DFT results

Formula & Space group & Functional & Result \\
\hline
CsVTeO6 & C2 & r²SCAN & ε$_{∞}$ 4.69; minimum optical vibrational frequency 53 1/cm; maximum zone-center phonon frequency with LO-TO splitting 962 1/cm; largest principal Born effective charge of V 9.26 e; highest principal index of refraction 2.25 \\
tetragonal HfMnN$_{2}$ & I4$_{1}$/amd & r²SCAN & bulk elastic modulus 196 GPa \\